| Crystal | Theory | Remark | Result |
|---|---|---|---|
| single O adatom on the Ag(110) surface | transition-state theory on r2SCAN+rVV10 | this method missed its lab check on barriers | rate per path of hopping in the second easiest direction (25 °C) 10 s⁻¹; rate per path of hopping in the second easiest direction (100 °C) 1800 s⁻¹; rate per path of hopping in the second easiest direction (250 °C) 640000 s⁻¹; rate per path of hopping in the second easiest direction (400 °C) 1.7e+07 s⁻¹ |
| Mn monomer on bare GaAs(110) | transition-state theory on HSE06//r2SCAN+rVV10 with r2SCAN+rVV10's prefactor | the same calculation in r2SCAN+rVV10 missed its lab check on barriers | rate per path of hopping in the second easiest direction (25 °C) 9.7e-09 s⁻¹; rate per path of hopping in the second easiest direction (100 °C) 0.00013 s⁻¹; rate per path of hopping in the second easiest direction (250 °C) 6.3 s⁻¹; rate per path of hopping in the second easiest direction (400 °C) 2500 s⁻¹ |
| Ge monomer on bare GaN(10-10) | transition-state theory on rev-vdW-DF2 with r2SCAN+rVV10's prefactor | the same calculation in r2SCAN+rVV10 missed its lab check on barriers; the adatom is metastable, as it's lower once it enters or rearranges the surface; assumes that the spin changes freely along the path; the prefactor is assumed, and may be tenfold off | rate per path of hopping in the second easiest direction (25 °C) 6.5e-17 s⁻¹; rate per path of hopping in the second easiest direction (100 °C) 4e-11 s⁻¹; rate per path of hopping in the second easiest direction (250 °C) 0.00016 s⁻¹; rate per path of hopping in the second easiest direction (400 °C) 0.74 s⁻¹ |
| single Ga adatom on Si(100)-(2×1):H (1 H per Si dimer atom) | transition-state theory on rev-vdW-DF2 with r2SCAN+rVV10's prefactor | the same calculation in r2SCAN+rVV10 missed its lab check on barriers | rate per path of hopping in the second easiest direction (25 °C) 3.9e+07 s⁻¹; rate per path of hopping in the second easiest direction (100 °C) 3.3e+08 s⁻¹; rate per path of hopping in the second easiest direction (250 °C) 3.7e+09 s⁻¹; rate per path of hopping in the second easiest direction (400 °C) 1.4e+10 s⁻¹ |
| single Ir adatom on Ir(110)-(1×2), with missing rows | transition-state theory on PBEsol with r2SCAN+rVV10's prefactor | the same calculation in r2SCAN+rVV10 missed its lab check on barriers; the prefactor is assumed, and may be tenfold off | rate per path of hopping in the second easiest direction (100 °C) 2.6e-10 s⁻¹; rate per path of hopping in the second easiest direction (250 °C) 0.00044 s⁻¹; rate per path of hopping in the second easiest direction (400 °C) 1.2 s⁻¹ |
| single Ag adatom on Ge(100)-(2×1):H (1 H per Ge dimer atom) | transition-state theory on r2SCAN+rVV10 | this method missed its lab check on barriers; a lower route may have been missed; it lies within the top layers, so is no ordinary adatom; it has partly or wholly broken a bond of the surface; may depend on the cell and k-mesh; the prefactor is assumed, and may be tenfold off | rate per path of hopping in the second easiest direction (25 °C) 0.46 s⁻¹; rate per path of hopping in the second easiest direction (100 °C) 140 s⁻¹; rate per path of hopping in the second easiest direction (250 °C) 99000 s⁻¹; rate per path of hopping in the second easiest direction (400 °C) 3.7e+06 s⁻¹ |
| isolated Al atom on the clean (101) surface of anatase-phase TiO2 | transition-state theory on r2SCAN+rVV10 | this method missed its lab check on barriers; the adatom is metastable, as it's lower once it enters or rearranges the surface; it lies within the top layers, so is no ordinary adatom; the program warned about an electronic state | rate per path of hopping in the second easiest direction (25 °C) 2.4e-26 s⁻¹; rate per path of hopping in the second easiest direction (100 °C) 2e-18 s⁻¹; rate per path of hopping in the second easiest direction (250 °C) 2.2e-09 s⁻¹; rate per path of hopping in the second easiest direction (400 °C) 0.00023 s⁻¹ |
| single Rh adatom on the W(100) surface | transition-state theory on RPBE with r2SCAN+rVV10's prefactor | the same calculation in r2SCAN+rVV10 missed its lab check on barriers | rate per path of hopping in the second easiest direction (25 °C) 0.00016 s⁻¹; rate per path of hopping in the second easiest direction (100 °C) 0.28 s⁻¹; rate per path of hopping in the second easiest direction (250 °C) 1300 s⁻¹; rate per path of hopping in the second easiest direction (400 °C) 140000 s⁻¹ |